Simulation summary

Compound & Space group & Case & Theory & Remark & Formation energy from the elements [eV/atom] \\
\hline
Cs2NaAgF6 & Fm-3m & - & DFT-LDA & - & -2.45 \\
InFe$_4$Ti & F$\bar{4}$3m & - & r2SCAN meta-GGA & doubtful & -0.10 \\
Al$_3$Ga$_5$P$_8$ & Amm2 & - & BLYP & doubtful: it includes the strain energy of another functional's geometry & -0.57 \\
Pd2Al & P63/mmc & - & HSE06 hybrid DFT & doubtful: it includes the strain energy of another functional's geometry & -0.95 \\
ordered Cu$_{2}$GeSe$_{0.5}$S$_{0.5}$Te$_{2}$ & #8 & - & HSE06 hybrid DFT & - & -0.21 \\
U2PdC2 & I4/mmm & - & MACE-MPA-0 (machine-learned potential) & - & -0.26 \\
AgSnSb & P3m1 & - & DFT-LDA & doubtful: it includes the strain energy of another functional's geometry & 0.08 \\
InZn$_2$Ni & P6$_3$/mmc & - & OFR2 & - & -0.09 \\
Fe2S3N & C2/m & C2/m order with 0% unlike pairs & DFT (PBEsol) & - & -0.30 \\
OsBaF$_6$ & R$\bar{3}$ & - & DFT (PBEsol) & - & -2.52 \\
InNi$_2$Co$_2$U & C222$_1$ & - & DFT-LDA & doubtful: it includes the strain energy of another functional's geometry & -0.18 \\
FeIn2S4 & I-4 & - & r2SCAN meta-GGA & doubtful: it includes the strain energy of another functional's geometry & -0.66 \\
Rh$_{12}$V$_3$Nb & Im$\bar{3}$m & - & PET-MAD-S 1.6 (machine-learned potential) & - & -0.45 \\
Ni$_4$Fe$_3$Co & P4/mmm & - & SCAN+rVV10 & doubtful: it includes the strain energy of another functional's geometry & -0.12 \\
Hf$_5$Se$_3$S & Cm & - & optB88-vdW & doubtful: it includes the strain energy of another functional's geometry & -1.03 \\
Bi$_2$Sn$_2$InAlBa$_4$ & Pm & - & WC & doubtful: it includes the strain energy of another functional's geometry & -0.67 \\
Fe$_{12}$Pt$_3$Co & P4/mmm & - & DFT (PBEsol) & - & -0.03 \\
C$_2$H$_6$Cl$_5$SeTa & Cmc2$_1$ & - & MS1 & doubtful: it includes the strain energy of another functional's geometry & -0.68 \\
Fe$_2$In$_2$SbTe$_3$ & Imm2 & - & HSE06 hybrid DFT & doubtful: it includes the strain energy of another functional's geometry & -0.11 \\
TaCl$_3$Br & C2/m & - & r2SCAN+D3(BJ) & - & -1.53 \\
AgCo$_2$Ta$_2$ & P4/mbm & - & PET-OMat-S (machine-learned potential) & - & -0.07 \\
RhTa & Pmma & - & r2SCAN meta-GGA & - & -0.49 \\
SnMgNa$_2$SSe$_3$ & Cm & - & DFT-LDA & doubtful: it includes the strain energy of another functional's geometry & -0.87 \\
BaAu2Pb2 & P21/m & - & r2SCAN+rVV10 & doubtful: it includes the strain energy of another functional's geometry & -0.54 \\